Simulation summary

Q: What does rVV10 give for a 2D sheet of rhombohedral Sn2Te3 (R-3m) (2-layer stack) (remark: doubtful)?
A: The D(E) averaged from about 0.2 eV below to about 0.2 eV above EF is 0.602 states/eV per atom.